Pb₂Si₅C [#156]; HSE06; theoretical band gap 0.00 eV
Ba2ZrS2Te2 [I4/mmm]; mBEEF; volume 32.4 Å³/atom
BaHOBr [#186], lattice parameters set to SrHOBr values; MACE-MPA-0 (machine-learned potential); bulk modulus 52 GPa
TlH₂N [#11], biaxial ε∥ = +1%, (001) plane; rev-vdW-DF2 (remark: doubtful: a label or description may not fit the structure that was computed); mean electron mass 0.35 m_e
PdAuIn4 [P4/mmm]; PET-OMat-S (machine-learned potential); volume 23.6 Å³/atom
SrLiTeF [P4/nmm]; PET-MAD-S 1.6+D3(BJ) (machine-learned potential); shear modulus (Hill average) 28.76 GPa; Young's modulus (Hill average) 71.02 GPa; elastic constant C11 97.85 GPa; elastic constant C12 15.87 GPa; elastic constant C13 29.22 GPa; elastic constant C33 61.70 GPa
Cd₅ZnS₃Se₃ [#156], biaxial ε∥ = -2.25%, (10-10) plane; r²SCAN; mean electron mass 0.14 m_e
FeCu₂Al₄ [#166]; optB88-vdW (remark: doubtful: it includes the strain energy of another functional's geometry); energy of formation -0.26 eV/atom
Sb₄Se₃ [#166]; rev-vdW-DF2; energy of formation -0.19 eV/atom
Ag₃TlZrS₄ [#215]; PET-OMAD-S (machine-learned potential); lowest optical phonon at the zone centre (negative if imaginary) 41.21 cm⁻¹
Sr₂CoNbO₆ [#225]; LDA; theoretical smallest direct gap 0.540 eV
PtPdV₆Si₄ [#6]; r2SCAN+rVV10; density of states within about 0.4 eV of the Fermi level 0.657 states/eV per atom
SiI₃F [#62], external pressure of 4.5 GPa; HSE06+D3(BJ); volume 28.1 Å³/atom
FeIr2Ga [Fm-3m], at 6 GPa; LDA; density of states within about 0.2 eV of the Fermi level 0.728 states/eV per atom; mean Fermi velocity 2.623 10⁵ m/s; spin polarisation near the Fermi level -62.02 %; largest spin moment on one atom 2.946 μB
Ti3Si [Fm-3m]; MACE-MPA-0 (machine-learned potential); shear modulus (Hill average) 49.78 GPa; Young's modulus (Hill average) 136.2 GPa; elastic constant C11 194.2 GPa; elastic constant C12 160.3 GPa; elastic constant C44 98.54 GPa; Poisson's ratio (Hill average) 0.368
CH₃Cl [#14], external pressure of 2 GPa; r2SCAN+D3(BJ); volume 10.2 Å³/atom